Formula; Space group; System; Functional; Remark; Result
divanadium nitride; P-31m, no. 162; Be dissolved, element-rich limits at μ_i = μ_i(pure element) or where a vacancy formation energy reaches zero, other compounds neglected; r²SCAN; not checked against measurements; "equilibrium activation energy of diffusion as an interstitial, from its most stable site (V-rich) 3.05 eV; equilibrium activation energy of diffusion as an interstitial, from its most stable site (N-rich) 4.22 eV"
cyclo[C(CH3)(SiI2)CHCHCHCH] on the Si-terminated (021) surface of ZrSi2 (c < a < b setting); -; -; optB88-vdW//rev-vdW-DF2; "the same calculation in rev-vdW-DF2 missed its lab check; some starts fell apart, so it may be short-lived"; formation energy (against CH4(g), SiH4(g), HI(g) and H2(g)) 3.51 eV
α-quartz SiO2(10-10) with 7.6 vicinal silanols per nm²; -; etch step (*O)3Si(OH) + HF(g) → (*O)2SiF(OH) + *OH (HF breaking the Si-O back bond, with a neighbouring group of the surface as the proton's relay), 1.31 nm² cell; r²SCAN+rVV10; charges from the smooth valence density; total Bader charge of the atoms that came from the gas (with the products adsorbed) -0.15 e
gas-phase dissociation Co(CO)2(NO)(thf)⁺ → Co(CO)2(NO) + THF⁺; -; thf: tetrahydrofuran; ωB97M-V//ωB97X-D3(BJ); "not checked against measurements; spin-contaminated"; dissociation energy at 0 K 3.59 eV